r2SCAN meta-GGA predicts that Pt$_2$MgCaNa (space group Imm2, #44) has a mean atomic volume of 21.1 Å3/atom.